Simulation summary

* monoclinic hafnium oxide (P21/c), Hf-site vacancy complexed with W replacing Hf, charge -3, spin 1/2, about C1 symmetry, nucleus: Hf with 7 O at 2.04 to 2.23 Å, 3.44 Å from the atom with the most spin: DD-PBE0 on HSE06 geometries (remark: hardly checked against measurements for such a metal; the isotropic part lacks core polarization) ¹⁷⁷Hf Fermi contact hyperfine interaction 13.8 MHz, ¹⁷⁷Hf anisotropic hyperfine parameter b (A∥ = a + 2b) 0.42 MHz
* surface reaction SiH2CH3(a) → CH3(a) + SiH2(a) on ZrSi2(021) terminated by Si (cell with c < a < b): optB88-vdW//rev-vdW-DF2 (remark: not checked against measurements) ΔE_rxn (species adsorbed separately) -0.10 eV
* V_O near the a-Al2O3/a-SiO2 interface, 0.9 Å into the amorphous SiO2 from interface 1, total charge 0, reaction: Si-Si + a free H atom → Si• + H-Si, or a bridge of H: r2SCAN + harmonic transition-state theory (remark: one path at one site in one model; only H's modes are counted; no tunnelling; not checked against measurements) H/D KIE for the reverse step at 125 °C 3.9, H/D KIE for the reverse step at 400 °C 2.2
* isolated slab with 8 metal-atom layers built from bulk ferroelectric Pca21 Hf0.5Zr0.5O2 in the (011) orientation, P along c, Hf and Zr ordered on alternate planes, adsorption of 1 × (F⁻ on the positive side, H⁺ on the negative side) per 37 Å²: HSE06 on r2SCAN+rVV10 geometries (remark: not checked against measurements; the bare film is only metastable) reaction energy ΔE per +/− charge pair deposited on the surfaces of the adsorbate-free slab, with HF as reactant (negative if downhill) -3.180 eV
* hafnium carbide (Fm-3m), vacancy-mediated Ga diffusion, occupying the Hf lattice site, associated with a missing Hf atom: PBEsol on r2SCAN geometries (remark: the same calculation in r2SCAN missed its lab check; a lower resting form isn't counted; a lower path may be missing) activation energy of diffusion at a fixed vacancy concentration 2.57 eV
* threefold-coordinated Ga atom with one dangling bond and three As neighbours, near the interface between HfO2 and GaAs(110), 1.0 Å into the GaAs from interface 1, the upper (110) face of GaAs against HfO2, total charge 0, reaction: Ga-H → bare Ga + H in a nearby bond: DFT (r2SCAN) (remark: one path at one site in one model; the bonds that change differ from those named; not checked against measurements) forward activation energy 1.71 eV, activation energy for the reverse reaction, Ea,r 0.53 eV, reaction energy ΔEr (EFS − EIS) 1.18 eV
* tungsten carbide (P-6m2), K replacing W: RPBE on r2SCAN geometries (remark: not checked against measurements; may not be converged with the cell's size) K impurity formation energy, referenced to bulk K and bulk W 11.05 eV
* ordered ZnSe0.25S0.75 (P-43m), Ge replacing Se, ordered alloy: DFT (r2SCAN) (remark: the spin is unsure) unpaired electron count at charge +1 3, unpaired electron count at charge 0 2, unpaired electron count at charge -1 1, unpaired electron count at charge -2 0.0
* cubic yttrium oxide, yttrium–oxygen divacancy, charge 0, spin 1/2, on the Y site with 6 O at a mean 2.28 Å, about C1 symmetry, nucleus: O with 3 Y at 2.18 to 2.21 Å, 3.18 Å from the atom with the most spin: hybrid DFT (HSE06) (remark: this charge is never the stable one) principal component of A(¹⁷O) with the smallest absolute value -0.09 MHz, ¹⁷O A-tensor eigenvalue of intermediate magnitude -0.31 MHz, largest-magnitude principal value of the ¹⁷O hyperfine tensor -13.1 MHz, A_iso^core(¹⁷O) 3.61 MHz
* SiC (F-43m), in compression along [100], other stresses relaxed: DFT (r2SCAN) E_strain at 24% compressive strain 526.1 meV/atom, E_strain at 26% compressive strain 609.4 meV/atom, E_strain at 28% compressive strain 697.4 meV/atom, E_strain at 30% compressive strain 790.1 meV/atom
* ruthenium (P63/mmc), vacancy-mediated Ca diffusion, occupying the Ru lattice site, associated with a missing Ru atom: DFT (r2SCAN) Bader atomic charge of calcium in the transition-state configuration 1.17 e, Ca magnetic moment at the saddle point 0 Bohr magnetons, defect relaxation volume in the saddle-point configuration 6.4 Å³, d_min(Ca-Ru) at the TS 2.65 Å
* Si(110), with one H on each top Si atom, then modified (H replaced by F: 2.4 per nm²), recoil ejection of SiF from the surface, kick along the outward normal to the group SiF as a whole, which has 3 Si-Si bonds to the surface and whose Si lies 1.31 Å below the highest atom, 1.25 nm² cell at 0 K: DFT (r2SCAN) mean length of its Si-Si bonds to the surface before the kick 2.34 Å, Si-F interatomic distance within the group, before the kick 1.63 Å, net charge of the group from Bader analysis before the impulse -0.15 e